CuHg2GaTe2S2 (No. 5) by GGA-PBEsol -> ΔE_mix vs. I-42m CuHg2GaS4 and I-42m CuHg2GaTe4 18.36 meV atom⁻¹